Simulation summary

With HSE06 on r²SCAN geometries, we obtain for a Ga atom (neighbours O at 1.82, 1.83, 1.84 and 1.88 Å; nearest metal Ga at 3.03 Å; 3.05 Å from the defect) at interstitial H (charge 0; as H on metal; nearest metals Ga at 2.1 Å, Ga at 2.1 Å, Ga at 2.6 Å, Ga at 3.0 Å and Ga at 3.1 Å) in indium gallium oxide (amorphous, 1 In per 5 Ga) (remark: a learned potential made the glass; this method's Ga and In couplings were 30 to 70% too small in two measured radicals; the isotropic part lacks core polarization; this form is never the stable one in HSE06) a Fermi contact term of the ⁶⁹Ga nucleus of -15.7 MHz, a smallest-magnitude principal value of the ⁶⁹Ga hyperfine tensor of -14.5 MHz, a ⁶⁹Ga hyperfine coupling Ayy (intermediate-magnitude principal value) of -16.1 MHz and a principal ⁶⁹Ga hyperfine coupling constant of largest magnitude of -16.6 MHz. With r2SCAN, we obtain for a Ga atom (neighbours O at 1.82, 1.86 and 1.93 Å; nearest metal Ga at 2.78 Å; 1.76 Å from the defect) with the most spin in its sphere at an O vacancy (charge +1; the missing O was bonded to 2 Ga; nearest metals Ga at 1.8 Å, Ga at 1.9 Å, Ga at 2.6 Å, Ga at 3.6 Å and Ga at 3.6 Å) in glassy Ga2O3 (remark: not checked against measurements; a learned potential made the glass; the structure isn't a minimum in HSE06; this method's Ga and In couplings were 30 to 70% too small in two measured radicals; the isotropic part lacks core polarization; this form is never the stable one in HSE06) a Fermi contact term of the ⁶⁹Ga nucleus of 2062 MHz, a smallest-magnitude principal value of the ⁶⁹Ga hyperfine tensor of 1985 MHz, a ⁶⁹Ga hyperfine coupling Ayy (intermediate-magnitude principal value) of 1986 MHz and a principal ⁶⁹Ga hyperfine coupling constant of largest magnitude of 2215 MHz. Calculations on a Ga atom (neighbours O at 1.77, 1.87, 1.90 and 1.97 Å; nearest metal Ga at 2.65 Å; 4.18 Å from the defect) at an O vacancy (charge +1; the missing O was bonded to 2 In and 2 Ga; nearest metals Ga at 1.8 Å, In at 2.1 Å, In at 2.2 Å, Ga at 2.5 Å and Ga at 3.8 Å) in indium gallium oxide (amorphous, 1 In per 2 Ga) with HSE06 on r²SCAN geometries (remark: not checked against measurements; a learned potential made the glass; this method's Ga and In couplings were 30 to 70% too small in two measured radicals; the isotropic part lacks core polarization; this form is never the stable one in HSE06) yield a Fermi contact term of the ⁶⁹Ga nucleus of 45.0 MHz, a smallest-magnitude principal value of the ⁶⁹Ga hyperfine tensor of 42.8 MHz, a ⁶⁹Ga hyperfine coupling Ayy (intermediate-magnitude principal value) of 42.9 MHz and a principal ⁶⁹Ga hyperfine coupling constant of largest magnitude of 49.2 MHz. With r2SCAN, we obtain for a Ga atom (neighbours O at 1.77, 1.83 and 1.83 Å; H at 1.73 Å; nearest metal Zn at 2.73 Å; 1.73 Å from the defect) at an O vacancy holding two H (charge +1; as two H on metals; the missing O was bonded to 2 Ga and 1 Zn; nearest metals Zn at 1.8 Å, Ga at 1.9 Å, Ga at 2.2 Å, Ga at 3.0 Å and Ga at 3.3 Å) in amorphous Ga-Zn oxide (Ga:Zn = 2:1) (remark: a learned potential made the glass; the structure isn't a minimum in HSE06; this method's Ga and In couplings were 30 to 70% too small in two measured radicals; the isotropic part lacks core polarization; this form is never the stable one in HSE06) a Fermi contact term of the ⁶⁹Ga nucleus of -44.9 MHz, a smallest-magnitude principal value of the ⁶⁹Ga hyperfine tensor of 2.6 MHz, a ⁶⁹Ga hyperfine coupling Ayy (intermediate-magnitude principal value) of -66.0 MHz and a principal ⁶⁹Ga hyperfine coupling constant of largest magnitude of -71.3 MHz. With HSE06 on r²SCAN geometries, we obtain for a Ga atom (neighbours O at 1.83, 1.85 and 1.90 Å; nearest metal Zn at 2.87 Å; 1.69 Å from the defect) with the most spin in its sphere at an O vacancy (charge +1; the missing O was bonded to 1 In, 1 Ga and 1 Zn; nearest metals Ga at 1.7 Å, Zn at 1.9 Å, In at 2.3 Å, Ga at 2.8 Å and Ga at 3.3 Å) in InGaZnO4 (amorphous, low density, 5.53 g/cm³) (remark: not checked against measurements; a learned potential made the glass; this method's Ga and In couplings were 30 to 70% too small in two measured radicals; the isotropic part lacks core polarization; this form is never the stable one in HSE06) a Fermi contact term of the ⁶⁹Ga nucleus of 1640 MHz, a smallest-magnitude principal value of the ⁶⁹Ga hyperfine tensor of 1571 MHz, a ⁶⁹Ga hyperfine coupling Ayy (intermediate-magnitude principal value) of 1573 MHz and a principal ⁶⁹Ga hyperfine coupling constant of largest magnitude of 1777 MHz. With r2SCAN, we obtain for a Ga atom (neighbours O at 1.81, 1.85, 1.88 and 1.94 Å; nearest metal Zn at 2.82 Å; 2.52 Å from the defect) at interstitial H (charge 0; as H on metal; nearest metals Zn at 1.8 Å, Zn at 1.8 Å, Ga at 2.5 Å, Zn at 2.9 Å and Zn at 3.0 Å) in amorphous oxide with a metal composition of In:Ga:Zn = 1:1:2 (remark: a learned potential made the glass; the structure isn't a minimum in HSE06; this method's Ga and In couplings were 30 to 70% too small in two measured radicals; the isotropic part lacks core polarization; this form is never the stable one in HSE06) a Fermi contact term of the ⁶⁹Ga nucleus of -41.2 MHz, a smallest-magnitude principal value of the ⁶⁹Ga hyperfine tensor of -39.8 MHz, a ⁶⁹Ga hyperfine coupling Ayy (intermediate-magnitude principal value) of -40.5 MHz and a principal ⁶⁹Ga hyperfine coupling constant of largest magnitude of -43.1 MHz. With HSE06 on r²SCAN geometries, we obtain for a Ga atom (neighbours O at 1.81, 1.81 and 1.87 Å; nearest metal Ga at 3.14 Å; 1.75 Å from the defect) with the most spin in its sphere at an O vacancy (charge +1; the missing O was bonded to 3 Ga; nearest metals Ga at 1.7 Å, Ga at 2.1 Å, Ga at 2.4 Å, Ga at 3.4 Å and In at 3.6 Å) in amorphous oxide with a metal composition of In:Ga:Zn = 1:4:1 (remark: not checked against measurements; a learned potential made the glass; this method's Ga and In couplings were 30 to 70% too small in two measured radicals; the isotropic part lacks core polarization; this form is never the stable one in HSE06) a Fermi contact term of the ⁶⁹Ga nucleus of 1006 MHz, a smallest-magnitude principal value of the ⁶⁹Ga hyperfine tensor of 953 MHz, a ⁶⁹Ga hyperfine coupling Ayy (intermediate-magnitude principal value) of 954 MHz and a principal ⁶⁹Ga hyperfine coupling constant of largest magnitude of 1113 MHz. With LAK on r²SCAN geometries, we obtain for a Ga atom (neighbours O at 1.84, 1.85, 1.86 and 2.03 Å; nearest metal Ga at 2.82 Å; 1.96 Å from the defect) at an O vacancy holding one H (charge 0; as H on metal; the missing O was bonded to 2 In, 1 Ga and 1 Zn; nearest metals Zn at 1.9 Å, Ga at 2.0 Å, In at 2.1 Å, In at 2.2 Å and Ga at 3.7 Å) in amorphous oxide with a metal composition of In:Ga:Zn = 3:1:2 (remark: not checked against measurements; a learned potential made the glass; it may ionize in a larger cell; the isotropic part lacks core polarization; this form is never the stable one in HSE06) a Fermi contact term of the ⁶⁹Ga nucleus of 111 MHz, a smallest-magnitude principal value of the ⁶⁹Ga hyperfine tensor of 98.0 MHz, a ⁶⁹Ga hyperfine coupling Ayy (intermediate-magnitude principal value) of 100 MHz and a principal ⁶⁹Ga hyperfine coupling constant of largest magnitude of 134 MHz. Calculations on a Ga atom (neighbours O at 1.85, 1.86 and 1.87 Å; nearest metal Zn at 2.90 Å; 1.76 Å from the defect) with the most spin in its sphere at an O vacancy holding one H (charge 0; as H on metal; the missing O was bonded to 1 Ga and 2 Zn; nearest metals Ga at 1.8 Å, Zn at 1.9 Å, Zn at 2.1 Å, Zn at 3.2 Å and Zn at 3.2 Å) in amorphous oxide with a metal composition of In:Ga:Zn = 1:1:4 with HSE06 on r²SCAN geometries (remark: not checked against measurements; a learned potential made the glass; this method's Ga and In couplings were 30 to 70% too small in two measured radicals; the isotropic part lacks core polarization; this form is never the stable one in HSE06) yield a Fermi contact term of the ⁶⁹Ga nucleus of 1967 MHz, a smallest-magnitude principal value of the ⁶⁹Ga hyperfine tensor of 1891 MHz, a ⁶⁹Ga hyperfine coupling Ayy (intermediate-magnitude principal value) of 1894 MHz and a principal ⁶⁹Ga hyperfine coupling constant of largest magnitude of 2116 MHz. Calculations on a Ga atom (neighbours O at 1.81, 1.88 and 1.90 Å; nearest metal Zn at 3.14 Å; 1.75 Å from the defect) with the most spin in its sphere at an O vacancy (charge +1; the missing O was bonded to 1 In and 2 Ga; nearest metals Ga at 1.8 Å, In at 2.0 Å, Ga at 2.2 Å, Zn at 3.4 Å and In at 3.6 Å) in amorphous oxide with a metal composition of In:Ga:Zn = 2:1:1 with LAK on r²SCAN geometries (remark: not checked against measurements; a learned potential made the glass; the isotropic part lacks core polarization; this form is never the stable one in HSE06) yield a Fermi contact term of the ⁶⁹Ga nucleus of 1805 MHz, a smallest-magnitude principal value of the ⁶⁹Ga hyperfine tensor of 1732 MHz, a ⁶⁹Ga hyperfine coupling Ayy (intermediate-magnitude principal value) of 1734 MHz and a principal ⁶⁹Ga hyperfine coupling constant of largest magnitude of 1949 MHz. With HSE06 on r²SCAN geometries, we obtain for a Ga atom (neighbours O at 1.82, 1.86 and 1.89 Å; nearest metal Zn at 2.57 Å; 4.32 Å from the defect) with the most spin in its sphere at an O vacancy holding one H (charge 0; as H on metal; the missing O was bonded to 2 In and 2 Zn; nearest metals Zn at 1.9 Å, In at 2.1 Å, In at 2.3 Å, Zn at 2.4 Å and Ga at 2.7 Å) in amorphous oxide with a metal composition of In:Ga:Zn = 2:1:2 (remark: not checked against measurements; a learned potential made the glass; it may ionize in a larger cell; this method's Ga and In couplings were 30 to 70% too small in two measured radicals; the isotropic part lacks core polarization; this form is never the stable one in HSE06) a Fermi contact term of the ⁶⁹Ga nucleus of 2587 MHz, a smallest-magnitude principal value of the ⁶⁹Ga hyperfine tensor of 2509 MHz, a ⁶⁹Ga hyperfine coupling Ayy (intermediate-magnitude principal value) of 2511 MHz and a principal ⁶⁹Ga hyperfine coupling constant of largest magnitude of 2741 MHz. Calculations on a Ga atom (neighbours O at 1.81, 1.84, 1.90 and 1.95 Å; nearest metal Zn at 2.79 Å; 4.5 Å from the defect) at an O vacancy holding one H (charge 0; as H on metal; the missing O was bonded to 1 Ga and 3 Zn; nearest metals Ga at 1.8 Å, Zn at 2.1 Å, Zn at 2.2 Å, Zn at 3.0 Å and Ga at 3.3 Å) in gallium zinc oxide (amorphous, 1 Ga per 2 Zn) with LAK on r²SCAN geometries (remark: not checked against measurements; a learned potential made the glass; the isotropic part lacks core polarization; this form is never the stable one in HSE06) yield a Fermi contact term of the ⁶⁹Ga nucleus of 40.5 MHz, a smallest-magnitude principal value of the ⁶⁹Ga hyperfine tensor of 38.8 MHz, a ⁶⁹Ga hyperfine coupling Ayy (intermediate-magnitude principal value) of 39.0 MHz and a principal ⁶⁹Ga hyperfine coupling constant of largest magnitude of 43.6 MHz. Calculations on a Ga atom (neighbours O at 1.78, 1.80 and 1.86 Å; nearest metal Zn at 2.88 Å; 1.83 Å from the defect) at an O vacancy (charge +1; the missing O was bonded to 1 Ga and 3 Zn; nearest metals Ga at 1.8 Å, Zn at 1.9 Å, Zn at 2.1 Å, Zn at 2.6 Å and Ga at 3.1 Å) in amorphous oxide with a metal composition of In:Ga:Zn = 1:3:6 with LAK on r²SCAN geometries (remark: not checked against measurements; a learned potential made the glass; the isotropic part lacks core polarization; this form is never the stable one in HSE06) yield a Fermi contact term of the ⁶⁹Ga nucleus of 542 MHz, a smallest-magnitude principal value of the ⁶⁹Ga hyperfine tensor of 494 MHz, a ⁶⁹Ga hyperfine coupling Ayy (intermediate-magnitude principal value) of 502 MHz and a principal ⁶⁹Ga hyperfine coupling constant of largest magnitude of 631 MHz. Calculations on the metal with the most spin at an O vacancy holding one H (charge 0; with one electron trapped on metals) in gallium zinc oxide (amorphous, 1 Ga per 1 Zn) with LAK on r²SCAN geometries (remark: not checked against measurements; a learned potential made the glass; the isotropic part lacks core polarization; such forms are almost never the stable ones; some sites may ionize in a larger cell) yield an isotropic ⁶⁹Ga hyperfine coupling (mean over 16 sites where that is Ga) of 2134 MHz, an isotropic ⁶⁹Ga hyperfine coupling (lowest of 16 sites where that is Ga) of 687 MHz, an isotropic ⁶⁹Ga hyperfine coupling (highest of 16 sites where that is Ga) of 3845 MHz and a scatter (1σ) of the isotropic ⁶⁹Ga hyperfine coupling (over 16 sites where that is Ga) of 932 MHz. Calculations on a Ga atom (neighbours O at 1.84, 1.86, 1.88 and 1.91 Å; nearest metal Ga at 3.17 Å; 4.32 Å from the defect) at an O vacancy (charge +1; the missing O was bonded to 2 In and 1 Ga; nearest metals In at 1.9 Å, In at 2.0 Å, Ga at 2.3 Å, Ga at 3.6 Å and Ga at 3.6 Å) in indium gallium oxide (amorphous, 1 In per 1 Ga) with HSE06 on r²SCAN geometries (remark: not checked against measurements; a learned potential made the glass; this method's Ga and In couplings were 30 to 70% too small in two measured radicals; the isotropic part lacks core polarization; this form is never the stable one in HSE06) yield a Fermi contact term of the ⁶⁹Ga nucleus of 102 MHz, a smallest-magnitude principal value of the ⁶⁹Ga hyperfine tensor of 98.0 MHz, a ⁶⁹Ga hyperfine coupling Ayy (intermediate-magnitude principal value) of 98.0 MHz and a principal ⁶⁹Ga hyperfine coupling constant of largest magnitude of 109 MHz. Calculations on a Ga atom (neighbours O at 1.81, 1.82, 1.87 and 1.89 Å; nearest metal Ga at 3.02 Å; 5.18 Å from the defect) at an O vacancy holding one H (charge 0; as H on metal; the missing O was bonded to 3 Ga; nearest metals Ga at 1.8 Å, Ga at 1.9 Å, Ga at 2.8 Å, Ga at 2.9 Å and Zn at 3.4 Å) in gallium zinc oxide (amorphous, 5 Ga per 1 Zn) with HSE06 on r²SCAN geometries (remark: not checked against measurements; a learned potential made the glass; the structure isn't a minimum in HSE06; this method's Ga and In couplings were 30 to 70% too small in two measured radicals; the isotropic part lacks core polarization; this form is never the stable one in HSE06) yield a Fermi contact term of the ⁶⁹Ga nucleus of 41.3 MHz, a smallest-magnitude principal value of the ⁶⁹Ga hyperfine tensor of 38.4 MHz, a ⁶⁹Ga hyperfine coupling Ayy (intermediate-magnitude principal value) of 38.9 MHz and a principal ⁶⁹Ga hyperfine coupling constant of largest magnitude of 46.5 MHz.